DFT results

PbSn3(SO4)4F8 (space group P1) / r2SCAN+rVV10 / calculated band gap 2.28 eV
monoclinic intermetallic PdCu<sub>3</sub>Zn<sub>2</sub> (space group C2/m) / DFT-r2SCAN / calculated band gap 0.00 eV
orthorhombic tritin tetraoxide (Sn<sub>3</sub>O<sub>4</sub>) (space group Pca2<sub>1</sub>) / DFT-HSE06 / calculated band gap 1.61 eV [experiment: Sn3O4 (phase not stated): optical gap = 2.62 eV (hydrothermally grown microspheres)]
monoclinic Ca<sub>2</sub>SrGeS<sub>4</sub> (space group Cm), start: r²SCAN / GW (G0W0@r2SCAN) / calculated band gap 2.32 eV
orthorhombic SnCd<sub>6</sub>Hg<sub>3</sub>Li<sub>2</sub>Te<sub>4</sub>Se<sub>8</sub> (space group P222) / r2SCAN+rVV10 / calculated band gap 0.76 eV
tetragonal Li<sub>9</sub>MoN<sub>5</sub> (lithium molybdenum nitride) (space group I-4) / DD-RSH-CAM with spin-orbit coupling / calculated band gap 4.10 eV
triclinic Ta<sub>7</sub>La<sub>8</sub>SiO<sub>31</sub>F (space group P1) / r2SCANh / calculated band gap 4.57 eV
Hg5(SO4)S4 (space group P1) / DFT-HSE06 / calculated band gap 2.51 eV
calcium ferrite-type strontium scandate / DFT-HSE06 / calculated band gap 5.17 eV
orthorhombic Pb<sub>7</sub>PtTi<sub>16</sub>O<sub>40</sub> (lead platinum titanium oxide) (space group Amm2) / r2SCANh / calculated band gap 3.04 eV
monoclinic ordered CoAs<sub>0.25</sub>P<sub>0.75</sub> (space group P2<sub>1</sub>/m) / DFT-HSE06 / calculated band gap 0.00 eV
orthorhombic LaYSc<sub>2</sub>O<sub>6</sub> (lanthanum yttrium scandium oxide) (space group Pmc2<sub>1</sub>) / PBE0 / calculated band gap 6.85 eV
orthorhombic CaLu<sub>2</sub>O<sub>4</sub> (calcium lutetium oxide) (space group Cmcm) / DFT-HSE06 / calculated band gap 4.76 eV
monoclinic Na<sub>2</sub>Si<sub>7</sub>As<sub>6</sub> (space group C2/m) / DFT-HSE06 / calculated band gap 1.14 eV
monoclinic Hf<sub>4</sub>Ta<sub>2</sub>C<sub>5</sub> (hafnium tantalum carbide) (space group C2/m) / DFT-r2SCAN / calculated band gap 0.00 eV
tetragonal NaPb<sub>14</sub>GdS<sub>16</sub> (sodium lead gadolinium sulfide) (space group I4/mmm) / r2SCAN+rVV10 / calculated band gap 0.65 eV